Calculated properties

Formula & Space group & Case & Functional & Cell volume per atom [A^3/atom] \\
\hline
MgInAlSe$_4$ & I$\bar{4}$ & +1% biaxial strain in the (110) plane & DFT-PBEsol & 27 \\
Ta2Si & I4/mcm & - & DFT (LDA) & 15 \\